Calculated properties

According to RPBE//r²SCAN+rVV10, the etch step F2(g) → F (on the site's neighbour Si) + F (on the site's own Si), with the surface's Si-Si parted (the first reaction of F2 near the Si-Si dimer bond of (*Si)2(*SiH)SiH; doped with As; As in place of a subsurface Si, two bonds from the site) on dimerized Si(100)-(2×1) with one terminal Si-H bond per dimer atom (cell area 1.18 nm²) (remark: not checked against measurements; a state is metallic, and so sensitive to the k-mesh; for very heavy doping, and the dopant's effect is uncertain by about 0.1 eV) has a product energy minus the sum of the isolated reactant energies of -5.96 eV.